DFT results

We ran r2SCAN on substitutional Pd on the Cr site in L12-ordered CrPt3 (12.5% Pd substitution) and found that its lattice constant a is 3.899 Å, its mean distance from the doped site to its 12 nearest neighbours is 2.787 Å and its change in volume per atom is 0.237 %.